Computed values

* Sn on Ga's site near the interface of amorphous Al2O3 on β-Ga2O3(-201), 0.5 Å inside β-phase Ga2O3 from interface #1: TASK (remark: one site in one model; the same calculation in HSE06 missed its lab check) Fermi-level position of the +1/-1 charge-state crossover above the β-Ga2O3 VBM 4.12 eV